{"compound": "LaMg₄Y", "space_group": "F4̄3m, cubic", "system": "under biaxial strain of -1.5% in the (110) plane", "method": "r2SCAN", "crystallographic density Dx [g/cm^3]": 3.381, "average nearest-neighbour interatomic distance [Å]": 3.197, "shortest bond length from Mg to its first coordination sphere [Å]": 3.017, "distance from Mg to its farthest first-shell neighbor [Å]": 3.102, "εzz (z normal to the (110) plane) [%]": 0.994}
{"compound": "RbTlGeCl5Br", "space_group": "Imm2", "method": "HSE06", "crystallographic density Dx [g/cm^3]": 3.904, "average nearest-neighbour interatomic distance [Å]": 2.605, "a-axis lattice constant [Å]": 7.143, "unit cell dimension b [Å]": 7.227, "c [Å]": 10.21, "average distance from Rb to its 12 nearest neighbors [Å]": 3.605}